Calculated properties

* In₈SnPb [C2/m]: r²SCAN+SOC (remark: doubtful: it includes the strain energy of another functional's geometry) energy of mixing from In4Sn and In4Pb in the C2/m structure 2.323 meV/atom